Calculated properties

Measurements on KN3O4 (P21/c) find a density of 2.201 g/cm³.
Q: What does r2SCAN meta-GGA give for KN3O4 (P21/c)?
A: The E above hull is 251 meV/atom, the cohesive energy is 3.77 eV per atom and the crystal density is 2.24 g cm⁻³.